Q: What does HISS give for DB_In (back bonds to 2 P + 1 O) near the Al₂O₃/InP interface on the In-terminated (001) face of InP (0.5 Å into the InP from interface 1, the upper cation-terminated (001) face of InP against Al2O3, total charge 0, reaction: In• + H2 → In-H + H) (remark: one path at one site in one model; not checked against measurements)?
A: The reaction energy referenced to isolated reactants, with the products fully separated is 1.67 eV.

Task: estimate the DFT (r2SCAN) result for Be diffusing interstitially in MoC (P6̄m2).
Answer: Bader charge on Be at the saddle point 1.45 e, m_Be at the TS 0 Bohr magnetons, relaxation volume at the saddle point 8.3 Å3, d_min(Be-C) at the TS 1.77 Å and d_min(Be-Mo) at the TS 2.16 Å

Task: estimate the optB88-vdW//rev-vdW-DF2 result for the surface step Al(CH₃)₂Cl(ads) → Al(CH₃)Cl(ads) + CH₃(ads) on Al-terminated θ-CuAl₂(001) with a preadsorbed hfac coverage of 2.2 nm⁻² (1.83 nm² cell, hfac: hexafluoroacetylacetonate) (remark: the same calculation in rev-vdW-DF2 missed its lab check on clean surfaces' barriers; the layer rearranges into a lower form than its reference; the layer has a lower arrangement that the search missed; counts from the reactant's rearranged layer; the top may be too high, as its layer is in a higher form than the reactant's; the search may have missed a lower arrangement of the layer).
Answer: activation energy from the adsorbed reactant 0.61 eV

Task: estimate the rev-vdW-DF2 result for the surface reaction N₂H₄* → NH₂NH* + H* on the (211) face of iridium at an initial methylcyclopentadienyl (MeCp) coverage of 1.6 nm⁻² (simulation cell of 1.82 nm² in the surface plane) (remark: not checked against measurements).
Answer: reaction energy for separately adsorbed reactants and products -0.67 eV

Q: What does r2SCAN+rVV10//rev-vdW-DF2 give for the reaction CH3C(CH)NH2* → CH3C(C)NH2* + H* on Co/Si-terminated CoSi2(110) (remark: not checked against measurements)?
A: The reaction energy for separately adsorbed reactants and products is 0.67 eV.

Task: estimate the r2SCAN+rVV10 result for the reaction O-Fe(iPr-amd)* + H2 → O-FeH* + HiPr-amd (co-reactant's ligand exchange; following O-H* + Fe(iPr-amd)2 → O-Fe(iPr-amd)* + HiPr-amd; the grafted Fe is bonded to one O and one OH of the surface; iPr-amd = N,N'-diisopropylacetamidinato) on α-cristobalite SiO2(101) with 4.9 single silanols per nm² (1.63 nm² cell).
Answer: d(H–N) at the TS (bond formed) 1.64 Å, d(Fe–H) at the TS (bond formed) 1.86 Å, transition-state interatomic distance of the H–H bond broken in the reaction 0.86 Å, transition-state interatomic distance of the Fe–N bond broken in the reaction, smaller of two values 1.94 Å, R(Fe-N) in the transition-state geometry, longer of the two bonds broken 2.77 Å and lower-bound estimate of the transition structure's imaginary frequency 347 cm^-1

Q: What does optB88-vdW//rev-vdW-DF2 give for Mo((CH₃)₃CN)2(NH₃)* ⟶ Mo((CH₃)₃CN)2* + NH₃* at the Mo/N-terminated β-phase Mo₂N(001) surface (remark: the same calculation in rev-vdW-DF2 missed its lab check; the program warned about an electronic state)?
A: The activation energy from the adsorbed reactant is 0.31 eV.

Q: What does r2SCAN+rVV10 give for Ge(110), each top Ge atom capped by one H, after adsorption of 2.2 HCl nm⁻² (lateral cell area of 1.36 nm²) (remark: a rebuilt layer, which a real surface needn't reach)?
A: The mean Bader charge of added H bonded to 1 Ge is -0.31 e and the ⟨d(H–Ge)⟩ for added H bonded to 1 Ge is 1.533 Å.

Task: estimate the binary-encounter-Bethe (BEB) theory on G0W0 levels//ωB97X-D3(BJ) result for gaseous BCl3(PMe3) (name: trichloro(trimethylphosphine)boron) (remark: not checked against measurements).
Answer: electron-impact total ionization cross section (TICS) at 70 eV 25.6 Å², electron-impact total ionization cross section (TICS) at 100 eV 24.4 Å², electron-impact total ionization cross section (TICS) at 200 eV 18.8 Å², electron-impact total ionization cross section (TICS) at 500 eV 10.7 Å² and electron-impact total ionization cross section (TICS) at 1000 eV 6.41 Å²

Q: What does HSE06 ΔSCF on r2SCAN geometries give for an In atom (neighbours O at 2.09, 2.10, 2.14, 2.17 and 2.49 Å; nearest metal Zn at 3.22 Å; 1.8 Å from the defect) at an O vacancy (charge +2; the missing O was bonded to 3 In; nearest metals In at 1.8 Å, In at 2.4 Å, In at 2.5 Å, In at 3.2 Å and In at 3.3 Å) in amorphous multicomponent oxide with In, Ga and Zn cations in a mole ratio of 10:1:1 (remark: not checked against measurements; a learned potential made the glass; without the cell's charged background, about 0.2 eV higher per unit of positive charge)?
A: The ΔE_B(In 3d) with respect to the pristine-film In average is 0.67 eV.

Task: estimate the PBEsol on rescaled r2SCAN geometries result for a C interstitial in Ni₂Al₃ (P3̄m1) (p(CH₄) = p(H₂) = 1 bar, assuming no compound formation) (remark: not checked against measurements).
Answer: log₁₀ c_eq (dissolved C atoms per host atom, T = 100 °C) -45.4, log₁₀ c_eq (dissolved C atoms per host atom, T = 400 °C) -22.6 and log₁₀ c_eq (dissolved C atoms per host atom, T = 800 °C) -11.7

Q: What does DFT-PBEsol give for Co (P63/mmc) (in uniaxial strain normal to (11-20), lateral lattice held) (remark: past the first instability in PBEsol)?
A: The μ_tot (per 2-atom cell, 30% tensile strain) is 3.66 Bohr magnetons, the μ_tot (per 2-atom cell, 33% tensile strain) is 3.69 Bohr magnetons, the μ_tot (per 2-atom cell, 36% tensile strain) is 3.72 Bohr magnetons, the μ_tot (per 2-atom cell, 39% tensile strain) is 3.74 Bohr magnetons, the μ_tot (per 2-atom cell, 42% tensile strain) is 3.75 Bohr magnetons and the μ_tot (per 2-atom cell, 45% tensile strain) is 3.77 Bohr magnetons.

Task: estimate the ωB97M-V//ωB97X-D3(BJ) result for the gas-phase dissociation ScH(NEtMe)2⁺ (rearranged) → ScH(NEtMe)⁺ + NEtMe (remark: not checked against measurements).
Answer: dissociation energy D_0 2.19 eV

Q: What does transition-state theory with Eckart tunneling on PW6B95-D3(BJ)//ωB97X-D3(BJ) give for the gas-phase ligand exchange SiF4 + Si(CH3)3(N(CH3)2) → SiF3N(CH3)2 + SiF(CH3)3 (remark: not checked against measurements)?
A: The log10 k_HPL at 100 °C (k in cm³/molecule/s) is -24.4, the log10 k_HPL at 200 °C (k in cm³/molecule/s) is -22.7, the log10 k_HPL at 300 °C (k in cm³/molecule/s) is -21.5 and the log10 k_HPL at 400 °C (k in cm³/molecule/s) is -20.6.

Task: estimate the r2SCAN+rVV10 result for an N atom (in C6H18N3Zr; bonded to 2 C and Zr; accepting an H bond from O; one of 3 alike) of the adsorbed product of the step O-H* + Zr(NMe2)4 → O-Zr(NMe2)3* + HNMe2 on hydroxylated hexagonal La2O3(0001), with 10.0 OH per nm² (coverage 0.83 per nm²) (remark: one of several forms of this termination; the surface is metastable, as it has a lower form; the product may have lower forms).
Answer: nitrogen–carbon bond length 1.45 Å, nitrogen–zirconium bond length 2.20 Å, r(H···A) as hydrogen-bond acceptor from O–H 2.02 Å and perpendicular height above the outermost heavy atom of the adsorbate-free substrate 1.8 Å

Task: estimate the r2SCAN+rVV10 result for the band of the O-H stretch of hydrogen-bonded OH bonded to two Hf (the 3rd highest in wavenumber of 3 such; one mode per cell) at the reacting site before the step O-H* + (O)2HfCl2* → (O)3HfCl* + HCl (earlier: HfCl4 binds at O-H and loses Cl as HCl, then the grafted group loses Cl as HCl to another O-H; one surface proton had also moved) on hydroxylated (001) surface of monoclinic HfO₂ with 7.6 bridging OH groups per nm² (lateral cell size 1.1 nm²) (remark: not checked against measurements).
Answer: out-of-plane IR intensity per cell 1.3 km/mol

Q: What does RPBE//r2SCAN+rVV10 give for the etch step PF3(g) → F (on 2 Mo) + PF2 (near the surface, with no covalent bond to it) (PF3 breaking its P-F bond) on S-deficient monolayer MoS₂ lacking one in 16 of the top-layer S atoms (periodic slab with a lateral area of 1.40 nm²) (remark: not checked against measurements)?
A: The energy of adsorption before reaction (negative = favourable) is 0.12 eV and the relative energy of the product (separated reactants = 0) is 1.82 eV.

Task: estimate the DFT-PBEsol result for a substitutional In impurity at the Y site neighboring a vacant Y site in cubic Y₂O₃ (Ia3̄) (most stable configuration on the diffusion path) (remark: a rival form or path lies close; not checked against measurements).
Answer: trace of the relaxation volume tensor for q = -3, E_F at the VBM 9.8 Å3 and charge-state -3 relaxation volume, Fermi level pinned to the conduction band edge -2.5 Å3

Q: What does B2GP-PLYP-D3(BJ)//ωB97X-D3(BJ) give for the gas-phase dissociation BMe3(PMe3) → BMe2(PMe3) + CH3 (remark: not checked against measurements)?
A: The dissociation energy at 0 K is 3.55 eV.

Task: estimate the r2SCAN ΔSCF result for an In atom (with a share of the trapped electrons; neighbours O at 2.11, 2.13 and 2.18 Å; nearest metal Ga at 2.75 Å; 1.49 Å from the defect) at an O vacancy (charge 0; the missing O was bonded to 1 In and 2 Ga; nearest metals In at 1.5 Å, Ga at 1.8 Å, Ga at 2.5 Å, Ga at 3.0 Å and Ga at 3.6 Å) in amorphous In-Ga mixed oxide with a molar In-to-Ga ratio of 1:1 (remark: not checked against measurements; a learned potential made the glass).
Answer: ΔE_B(In 3d) with respect to the pristine-film In average -0.11 eV

Task: estimate the HSE06 ΔSCF on r2SCAN+rVV10 geometries result for an O atom (in CO; bonded to C) of reacted Mo(CO)6 (split into C5MoO5 (on N and Si) and CO (on N and Si)) on pristine β-Si₃N₄(0001) (adsorption density 0.67 nm⁻²) (remark: its lab check passed, but had no case like this; the surface is metastable, as it has a lower form; other products may be lower; less sure, as electrons probably drifted into a level that the hole pulls down).
Answer: O 1s binding energy (referenced to the vacuum level of the adsorbate-free surface, calibrated to one measured line) 536.71 eV

Q: What does hybrid DFT (HSE06) give for a substitutional Hg impurity at the Ti site in rutile (TiO₂) (total magnetization (μB): 0 for q = 0, 1 for q = -1, metastable minimum for q = 0) (remark: one charge is never the lowest (negative U); depends on the cell's size; such barriers missed their lab check, and real ones can be far lower)?
A: The classical activation energy for electron capture at charge 0, from the CC diagram is 0.55 eV and the Marcus barrier for electron capture in charge state 0 is 0.69 eV.

Task: estimate the TASK on r2SCAN geometries result for GaN (hexagonal, P63mc) with 2.78% Y occupancy on the Ga site (1.2×10²¹ cm⁻³) (neutral dopants in a periodic supercell, undoped r2SCAN lattice parameters, without SOC) (remark: not checked against measurements).
Answer: relative conduction band velocity at E_F assuming one electron per dopant (doped over undoped, with the dopant-array band-folding correction) 1, unfolded CB spectral weight at E_F assuming 1 e⁻ per dopant 96 %, proportion of conduction-band wavefunction weight on Y sites at E_F assuming one electron per dopant 0.9 % and site-projected conduction-band weight (replaced atom, before doping, at the level reached with one electron per dopant) 1.0 %

Task: estimate the HISS result for a near-interface C dangling bond with three Si back-bonds at SiO₂/4H-SiC(11̄00) (1.2 Å into the 4H-SiC from interface 2, total charge 0, reaction: C• + H2 → C-H + H) (remark: one path at one site in one model; the same calculation in HSE06 missed its lab check).
Answer: forward activation energy 0.83 eV, backward barrier 0.73 eV and energy of reaction (final minus initial state) 0.10 eV